Computed values

According to r2SCAN+rVV10, ordered Hf$_{0.75}$Ti$_{0.25}$TaCr (space group P2/m) (remark: doubtful: it includes the strain energy of another functional's geometry) has a ΔH$_f$ of 0.3 eV atom⁻¹.

According to DFT-PBEsol, Ba2MgF6 (space group P-3m1) has a ΔH$_f$ of -3.8 eV atom⁻¹.

At the DFT-HSE06 level, Ag$_2$GeS$_2$Te (space group Cmc2$_1$) shows a ΔH$_f$ of -0.2 eV atom⁻¹.

At the DFT-PBEsol level, Cs2NaMnH6 (space group P-3m1) shows a ΔH$_f$ of -0.2 eV atom⁻¹.

At the PET-OMat-S+D3(BJ) (machine-learned potential) level, Hg$_3$STe$_2$ (space group Cmc2$_1$) shows a ΔH$_f$ of -0.1 eV atom⁻¹.

According to SCAN+rVV10, Cd3Zn2SeTe4 (space group R3m) (remark: doubtful: it includes the strain energy of another functional's geometry) has a ΔH$_f$ of -0.5 eV atom⁻¹.

According to BEEF-vdW, ordered Sn$_{0.5}$Ge$_{0.25}$Si$_{0.25}$ (space group I2$_1$2$_1$2$_1$) (remark: doubtful: it includes the strain energy of another functional's geometry) has a ΔH$_f$ of 0.1 eV atom⁻¹.

According to DFT-PBEsol, TlAgMnSnBr$_6$ (space group R3) has a ΔH$_f$ of -0.7 eV atom⁻¹.

At the DFT-PBEsol level, TaSn2 (space group I4/mcm) shows a ΔH$_f$ of -0.1 eV atom⁻¹.

At the BLYP level, YScCu (space group I4mm) (remark: doubtful: it includes the strain energy of another functional's geometry) shows a ΔH$_f$ of -0.2 eV atom⁻¹.

At the PET-OMat-S (machine-learned potential) level, Pb4CdTeSSe3 (space group Pm) shows a ΔH$_f$ of -0.5 eV atom⁻¹.

According to DFT-r2SCAN, Mg$_2$SbAsTe$_4$Br$_2$ (space group Cm) has a ΔH$_f$ of -0.7 eV atom⁻¹.